DFT results

At the HSE06 hybrid DFT level, a V<sub>S</sub><sup>0</sup> center (site 2 of 2) in titanium disulfide (TiS<sub>2</sub>) (I4/m, #87) (S-rich environment, 36 atoms per supercell) (remark: doubtful: it includes the strain energy of another functional's geometry) shows a defect formation energy of 2.0 eV. At the HSE03 level, SrPd3P (Pm) shows a density of electronic states g(E) within roughly 0.4 eV on either side of the Fermi level of 0.315 states/eV per atom. According to HSE06 hybrid DFT, the (100) surface plane of WCrB (Immm, #71) (7.6-Å-thick slab) has a density of electronic states g(E) within roughly 0.2 eV on either side of the Fermi level of 0.377 states/eV per atom. According to DFT (PBEsol), Ba substituting for Sr in SrSnO3 (Imma) (1 in 6) has a substitutional energy of 0.1 eV. According to r2SCAN meta-GGA, La2Ni2In (P4/mbm) has an average volume per atom of 22 Å³/atom. According to r2SCAN meta-GGA, CaP<sub>2</sub>O<sub>4</sub>H<sub>4</sub> (C2/c, #15) has a calculated largest energy gap near the Fermi level of 6.082 eV and a calculated energy gap between occupied and unoccupied states of 6.082 eV. According to r2SCAN meta-GGA, ordered YHfZn<sub>1.75</sub>Cd<sub>0.25</sub> (C2/m, #12) (well-separated dopants) has a minimum Cd–Cd separation of 4.652 Å. At the HSE06 hybrid DFT level, a Ga<sub>Si</sub> center (next to 3 Ge and 1 Si) in ordered Ge<sub>0.75</sub>Si<sub>0.25</sub> (C2, #5) (1 out of 6) shows a substitutional energy of 0.5 eV. At the MS-PBEl level, Sr substituting for Ba in Ba2Pd3AuIn4 (C222) (1 in 6) shows a density of electronic states g(E) within roughly 0.4 eV on either side of the Fermi level of 0.535 states/eV per atom. At the HSE06 hybrid DFT level, a Pd<sub>Fe</sub> center (next to 8 Fe) in D03 triiron silicide (doped with 16.7% palladium) shows a density of electronic states g(E) within roughly 0.4 eV on either side of the Fermi level of 0.341 states/eV per atom, a spin polarisation in the vicinity of the Fermi level of -32.77 %, a net magnetic moment of the simulation cell (spin only) of 14.17 μB and a maximum local spin moment of 3.027 μB. According to PBEsol+DMFT, the (110) surface plane of RuIr<sub>4</sub> (I4/m, #87) (4.3-Å-thick slab) has a largest persistent d-electron local moment in the paramagnet of 0.301 μB, a maximum instantaneous local moment of a d shell of 1.605 μB and a quasi-particle mass in units of the bare band mass of 1.068. At the SevenNet-0 (machine-learned potential) level, niobium dioxide (NbO<sub>2</sub>) (P2<sub>1</sub>/c, #14) shows a heat of formation of -2.5 eV per atom. Measurements on NbO2 (I41/a) find a formation enthalpy of -796.2 kJ/mol, or -2.751 eV/atom (298 K).